Computed values

PET-OMat-S (machine-learned potential) predicts that Cu2Sb-type diiron arsenide (-0.75% isotropic strain within the (001) plane) has an E(ε) − E(0) of 0.680 meV/atom and a half-trace of the in-plane stress tensor (compression negative) of -1.098 GPa.